First-principles data

r²SCAN gives an O atom (bonded to 2 Ga and 2 Zn; 3.13 Å from the defect) at interstitial H (charge -1; as H on metal; nearest metals Zn at 1.6 Å, Ga at 2.6 Å, Zn at 2.7 Å, Zn at 3.0 Å and Ga at 3.0 Å) in Ga-Zn-O in the amorphous phase (Ga:Zn at. ratio 1:5) (remark: such values missed their lab check; a learned potential made the glass; usually not the lowest form at this charge; includes a lasting rearrangement of the glass) a ¹⁷O quadrupolar coupling constant C_Q of -2.00 MHz and an EFG asymmetry parameter η of 0.26. B3LYP-D4/C-PCM predicts that the intermediate in the aqueous cleavage of the In-N bond of InCl2(H2O)-NHIn(OH)2(H2O) (a cluster model of InN) by HCl (3 further explicit waters, etchant at 1 mol/L, its parts already together, a path on which the metal first binds the new group; at this point: with the bond whole and a new group other than water on the metal) has a d(In–N) for the bond to the leaving group of 2.226 Å. PBE0-D3(BJ) on r2SCAN+rVV10 geometries predicts that the reaction Si-C + HCl → Si-Cl + H-C of one molecule with one Si-C bond in silicon oxycarbide (amorphous, 9 at% C, 0 at% H, model formula Si<sub>42</sub>C<sub>10</sub>O<sub>64</sub>) (for cleavage of one typical Si–C bond of length 1.89 Å, Si center bound to 2 O and 2 C, departing C bound to 4 Si, angles at C of 82°, 112° and 120° to the bond) (remark: barely checked against measurements; the glass is a bond-switching model; probably about 0.2 eV too low, to judge by coupled cluster on molecules) has an E<sub>TS</sub> (vs. free gas + empty glass) of 2.90 eV and an energy barrier relative to the most stable pre-reaction complex at the bond of 3.33 eV. HISS predicts that Mn on Mg's site in MgO (Fm-3m) (net spin 3 μB at charge +2 and 4 μB at charge +1) (remark: such values missed their lab check) has an emission bandwidth at 0 K for electron capture by a center of charge +2 of 0.87 eV. r²SCAN gives a defect pair of a magnesium atom occupying a silicon lattice site and the lithium interstitial (Mg<sub>Si</sub>–Li<sub>i</sub>) in low quartz (silicon(IV) oxide) (charge state -1) a net Bader charge of one silicon atom located 4.0 Å from the centre of the defect of 3.23 e and a net Bader charge of one silicon atom located 4.1 Å from the centre of the defect of 3.23 e. r²SCAN gives cleavage through a sheet of Sc on Co sites in the (111) plane of CoSi2 (Fm-3m) (fluorite-type structure, 2.05 Sc per nm² or 1 per 4 primitive cells of the plane, neutral cell, cut between atomic planes 1.53 Å apart, with Si outermost on both sides) a rigid separation energy in the large-separation limit of 3.056 J/m2. rev-vdW-DF2 gives the reaction RuCp2* → Ru(cyclo[CCHCHCHCH])(Cp)* + H* on Al-terminated RuAl(100) precovered with 2.5 (Cp) per nm² (1.61 nm² of surface per periodic cell) (remark: this method missed its lab check on clean surfaces' barriers; the saddle has no imaginary mode on a rigid slab; the barrier may be too low, as DFT didn't follow the whole path; DFT didn't follow the whole path) an activation barrier relative to the adsorbed reactant of 1.52 eV and a TS energy vs. gas-phase reactant of 0.88 eV. r2SCAN-D4/SMD//B3LYP-D4 with no outer waters predicts that the aqueous conversion of [Sn(C3H2O4)(OH)]⁻ (distorted trigonal pyramidal, singlet, ligand bound by 2 carboxyl O) to [Sn(C3H2O4)(OH)(H2O)]⁻ (trigonal pyramidal, singlet, ligand bound by 1 carboxyl O) (balanced by liquid water; ligand, in any protonation state: malonate) (remark: not checked against measurements) has a ΔG⦵ at 25 °C of 23.2 kJ mol⁻¹. rev-vdW-DF2 gives ring fragment cyclo[C(CHCH<sub>2</sub>)CHCHCHCH] adsorbed on the Al-terminated Ni<sub>2</sub>Al<sub>3</sub>(10-11) facet (remark: this method missed its lab check) a ΔE<sub>form</sub> (ref. CH<sub>4</sub>(g) and H<sub>2</sub>(g)) of 5.70 eV. r²SCAN predicts that a suspended (110)-oriented film, 1.12 nm in thickness, of wolfram (Im-3m, #229) (slab of 5 atomic layers, ordered Cl adlayer (7 atoms/nm²) on the top surface) (remark: this method missed its lab check on elements' work functions) has an average work function of the top and bottom surfaces of 4.62 eV. PBEsol ΔSCF on r2SCAN+rVV10 geometries gives a C atom (in a molecule with no bond to the surface; bonded to 2 C; one of 2 alike) of intact adsorbed 3-hexyne on hydroxylated (0001) surface of α-Al<sub>2</sub>O<sub>3</sub> with a bridging OH density of 15.3 nm⁻² (surface coverage 0.73 nm⁻²) (remark: not checked against measurements) a core-level C 1s binding-energy shift (relative to C bonded to 2 C in gaseous hexyne) of -0.72 eV. HSE06 (relaxed in HSE06) gives interstitial H in amorphous In-Nb oxide (In:Nb = 5:1) (remark: a learned potential made the glass; not checked against measurements; leaves out levels buried in the valence band; some of its traps are shallow in r2SCAN, and may ionise in a larger cell) a site-to-site standard deviation of the filled KS defect state, q = -1, hydroxyl plus two trapped electrons of 0.27 eV. harmonic transition-state theory on rev-vdW-DF2 gives detachment of the CCHCHCHCH ring from Rh(cyclo[CCHCHCHCH])* on Rh(211), with both the ring and Rh remaining adsorbed (remark: this method missed its lab check on barriers; an adsorbate's ring lies on the surface, and has nearly left its metal) a log₁₀ of the forward rate constant k<sub>f</sub> (s⁻¹) at 200 °C of 2.8, a log₁₀ of the forward rate constant k<sub>f</sub> (s⁻¹) at 300 °C of 4.6 and a log₁₀ of the forward rate constant k<sub>f</sub> (s⁻¹) at 400 °C of 5.9. r2SCAN+rVV10 gives the reaction H2S(g) → SH* + H* (dissociative adsorption) at the two atoms of one dimer (bare As and bare As) on clean InAs(001) beta2(2x4) (at a top dimer, A<sub>cell</sub> = 2.96 nm²) (remark: this method missed its lab check on barriers; the saddle may be that of another motion) a forward barrier from an intermediate state of 1.42 eV, an E<sub>TS</sub> relative to separated reactants of 0.56 eV and an E<sub>a</sub>,rev (from an intermediate) of 0.86 eV. r2SCAN+rVV10 predicts that a shorted capacitor of wurtzite Zn0.67Mg0.33O (0001) between N-ended MoN(0001) electrodes (8 cation planes thick, ordered alloy with zigzag chains of the rarer cation, NiAs-type MoN strained to fit the film, abrupt single-domain model, planes counted from the interface that the polarization points away from) (remark: not checked against measurements; an electrode reconstructed) has an out-of-plane polar cation–anion displacement in cation layer 7 of 0.60 Å and an out-of-plane polar cation–anion displacement in cation layer 8 of 0.66 Å. TASK predicts that the arsenic vacancy near the interface between HfO<sub>2</sub> and Ga-terminated GaAs(001) (interface 1, upper (001) surface of GaAs, cation-terminated, adjoining HfO<sub>2</sub>: site 4.7 Å within GaAs, bonded to 4 Ga) (remark: one site in one model; a metastable level in HSE06; the defect moves or rebonds away from this site; not converged with the cell's size; the same calculation in HSE06 missed its lab check) has a Fermi level position above the GaAs VBM where the stable charge state changes between -1 and -2 of 1.18 eV and a Fermi level position above the GaAs VBM where the stable charge state changes between -2 and -3 of 0.63 eV. r2SCAN+rVV10 gives RuCp2/NiO(100), bare surface (0.73 intact molecules per nm²) (remark: no Hubbard U) a net Bader charge of the adsorbate of 0.04 e, a shift in the local vacuum level above the surface upon adsorption of -0.44 eV and an absolute net spin population of the adsorbate from Hirshfeld analysis of 0.01 μB. HSE06-D3//r2SCAN+rVV10 predicts that Zr(NEtMe)4 adsorbed on bare rutile TiO2(110) (0.65 intact molecules per nm²) (remark: not checked against measurements; partly dissociated, with a bond stretched by over 18%; depends on the slab's thickness; at best metastable, as a reacted form is lower in r2SCAN+rVV10; a bond of the surface opens) has an adsorption energy, negative when adsorption is favourable of -2.06 eV. HSE06 + one-dimensional multiphonon theory predicts that a defect pair of a fluorine atom occupying a nitrogen lattice site and a manganese atom occupying a gallium lattice site (F<sub>N</sub>–Mn<sub>Ga</sub>) in wurtzite gallium mononitride (net spin moment: 4 μB for charge 0, 5 μB for charge -1) (remark: one charge is never the lowest (negative U); may be a broken-symmetry spin state; it has rearranged away from the named sites; such values missed their lab check badly, and real capture can be far faster) has a direct multiphonon-emission cross section for conduction-band electron capture at room temperature, q = 0 of 5.2e-16 cm², a direct multiphonon-emission cross section for conduction-band electron capture at 150 K, q = 0 of 8e-18 cm², a direct multiphonon-emission cross section for conduction-band electron capture at 450 K, q = 0 of 2.3e-15 cm², a direct multiphonon rate coefficient for electron capture at room temperature into the defect with initial charge q = 0 of 1.4e-08 cm³/s and an apparent activation energy for thermally activated electron capture, from σ<sub>n</sub>(T) near 300 K, capture at charge 0 of 0.12 eV. harmonic transition-state theory on optB88-vdW//rev-vdW-DF2 gives the reaction H2* + Cl* → HCl* + H* on Ru/Si-terminated CsCl-type RuSi(110) precovered with 8.2 Cl per nm² (0.97 nm² of surface per periodic cell) (remark: the same calculation in rev-vdW-DF2 missed its lab check on clean surfaces' barriers; the surface itself rearranges; the layer rearranges into a lower form than its reference; the layer has a lower arrangement that the search missed; the layer rearranges into a higher form than its reference, and a lower one may exist; the search may have missed a lower arrangement of the layer) a base-10 logarithm of the per-site reverse rate constant in s⁻¹ at 300 °C and unit coverages of 4.4. r2SCAN with half a core hole gives an O atom (neighbours In at 2.12 Å (which has 5 O), In at 2.21 Å (5 O), In at 2.21 Å (6 O), In at 2.23 Å (6 O); 2.67 Å from the defect) at an O vacancy (charge 0; the missing O was bonded to 4 In; nearest metals In at 1.8 Å, In at 2.0 Å, In at 2.4 Å, In at 2.6 Å and In at 3.3 Å) in In-Ga-O in the amorphous phase (In:Ga at. ratio 3:1) (convolved with a 1 eV broadening function, energies calibrated on the observed peak of ZnO) (remark: such values missed their lab check; a learned potential made the glass; it may ionize in a larger cell) an E<sub>onset</sub> (O K-edge, σ = 0.25 Mb) of 531.22 eV, a centre of gravity of the oxygen K-edge X-ray absorption spectrum over 528–548 eV of 538.41 eV, an oxygen K-edge absorption peak energy (1st of 2 peaks) of 533.4 eV and an O K-edge photoabsorption peak location (no. 2 of 2) of 538.2 eV. PBEsol ΔSCF on r2SCAN+rVV10 geometries gives a Cl atom (bonded to 3 Cu of the surface; one of 2 alike) of the adsorbed product of the step WCl4* → WCl3* + Cl* (earlier: WCl5 dissociates at its bond to Cl) on pristine Cu(111) (surface coverage 1.14 nm⁻²) (remark: not checked against measurements; the product may have lower forms) a Cl 2p3/2 binding energy shift relative to Cl bonded to H in gas-phase HCl (work function of the adsorbate-free surface added) of -4.10 eV. HSE06 gives Al on Zr's site next to F on O's site in HfZrO4 (Pc) (polar orthorhombic phase, Hf and Zr in alternate (001) planes, charge -1, spin 1/2, on the O site with 1 Hf and 2 Zr at a mean 2.11 Å, about C1 symmetry, nucleus: Hf with 7 O at 2.05 to 2.25 Å, 3.44 Å from the atom with the most spin) (remark: hardly checked against measurements for such a metal; the isotropic part lacks core polarization) an isotropic hyperfine coupling constant of ¹⁷⁷Hf of 30.6 MHz and an axial part (A∥ − A<sub>iso</sub>)/2 of the ¹⁷⁷Hf hyperfine tensor of -0.75 MHz. r2SCAN+rVV10//rev-vdW-DF2 gives a single Ru atom adsorbed on Ru(10-15) with 13.3 preadsorbed O atoms per nm² (1.35 nm² of surface per periodic cell) (remark: the same calculation in rev-vdW-DF2 missed its lab check on clean surfaces; the layer rearranges into a higher form than its reference, and a lower one may exist; the search may have missed a lower arrangement of the layer) a ΔE<sub>form</sub> vs. Ru(s) of 0.79 eV and a change in adsorbate binding energy from the clean surface (positive = weakened, negative = strengthened) of 0.37 eV.